Calculated properties

| crystal | symmetry | functional | remark | highest optical phonon frequency at Γ [cm-1] |
|---|---|---|---|---|
| YMnCuAs₂ | I4̄m2, no. 119 | SevenNet-0 (machine-learned potential) | not the ground state; without LO-TO splitting | 209 |
| Fe2CoPt8 | C2/m | SevenNet-l3i5 (machine-learned potential) | doubtful: it relaxed to a cell whose proportions differ from the given one's by over 8%; without LO-TO splitting | 240 |